First-principles data

optB88-vdW//rev-vdW-DF2 run on splitting of adsorbed O2 into 2 adsorbed oxygen atoms on the ruthenium (0001) surface carrying 2.9 C2H5 species per square nanometer, supercell area of 1.02 nm² (remark: the same calculation in rev-vdW-DF2 missed its lab check on clean surfaces' barriers; the layer rearranges into a higher form than its reference, and a lower one may exist; the search may have missed a lower arrangement of the layer; no saddle, as the path falls straight to the products) finished: energy of the proposed path's top above the separately adsorbed products = 3.83 eV